RPBE on rescaled r²SCAN geometries run on tetragonal copper dialuminide (space group I4/mcm, No. 140), O_i-S_i defect pair, θ phase, 96-site supercell, O–S distance 4.47 Å, no common host neighbours, O coordinated by 4 Al and S by 4 Al (remark: not checked against measurements; the lone S has another site of nearly the same energy) finished: binding energy (positive for attraction) = -0.123 eV
r2SCAN meta-GGA run on Ru (space group P63/mmc), Mn-C pair (Mn on Ru's site and interstitial C), 96-site supercell, 1.97 Å apart, sharing 4 host neighbours, C beside 5 Ru (remark: not checked against measurements; the functionals find different magnetic states) finished: binding energy (positive for attraction) = 0.311 eV
rev-vdW-DF2 on r²SCAN+rVV10 geometries run on one O atom on free-standing graphene with a six-atom hole (one ring) whose 6 rim atoms are replaced by O (remark: barely checked against measurements) finished: energy released on binding the free atom at its most stable site = 3.63 eV, adsorption energy referenced to ½ O₂, at the deepest site = -0.56 eV, energy of the most stable site referenced to the pristine-sheet adatom = -1.45 eV
r2SCAN meta-GGA run on cubic copper (space group Fm3̄m, No. 225), Ni_Cu + N_i defect complex, supercell of 108 sites, pair distance 1.80 Å, 4 shared host neighbours, N with 5 neighbouring Cu (remark: not checked against measurements) finished: binding energy (positive for attraction) = 0.365 eV
RPBE on r²SCAN+rVV10 geometries run on single In atom on unsupported pristine trigonal-prismatic (1H) monolayer MoS₂ at 2% equibiaxial tensile strain (remark: the same calculation in r2SCAN+rVV10 missed its lab check) finished: depth of the deepest binding site below the free-atom energy (positive if bound) = 0.98 eV, ΔE_TS for atom permeation, referenced to the gas-phase atom = 4.96 eV
r2SCAN meta-GGA run on cubic molybdenum (space group Im3̄m, No. 229), interstitial carbon atom paired with a substitutional phosphorus atom on the molybdenum site, supercell, N_sites = 108 (remark: not checked against measurements; the interaction reaches far, so further shells and periodic images may matter) finished: maximum binding energy among the configurations examined (attraction positive) = 0.909 eV
PBEsol on rescaled r²SCAN geometries run on cubic ruthenium aluminide (space group Pm3̄m, No. 221), C_i-O_i defect pair, CsCl structure type, 108 lattice sites, pair separation 3.07 Å, no common host nearest neighbours, C with 2 Al and 4 Ru nearest neighbours, O with 2 Al and 2 Ru (remark: not checked against measurements) finished: binding energy (positive for attraction) = -0.283 eV
r2SCAN meta-GGA run on NiSi (space group Pnma), O-O pair (O off-centre on a vacant Ni site), MnP type structure, 96-site supercell, 2.24 Å apart, on lattice sites 3.85 Å apart, sharing 2 host neighbours, each O beside 3 Si (remark: not checked against measurements; may include binding to the vacancy beside O) finished: binding energy (positive for attraction) = 0.510 eV
PBEsol on rescaled r²SCAN geometries run on cubic rhodium (space group Fm3̄m, No. 225), interstitial-substitutional C-F pair, with F replacing Rh and displaced from the ideal lattice site,, supercell: 108 sites, separation: 4.62 Å, shared host neighbors: none, Rh neighbors: 6 for C, 3 for F (remark: not checked against measurements; may include binding to the vacancy beside F) finished: binding energy (positive for attraction) = 0.056 eV
r²SCAN+rVV10 run on lone yttrium atom on a free-standing one-layer 1T-SnS₂ membrane with two S vacancies, one in each face and as near each other as possible (remark: this method missed its lab check; a lower state that displaces an atom of the sheet isn't counted) finished: depth of the deepest binding site below the free-atom energy (positive if bound) = 6.54 eV, relative energy of the deepest site (zero: Y atom in its bulk) = -2.21 eV, most favourable site energy, adatom on the perfect sheet taken as zero = -0.64 eV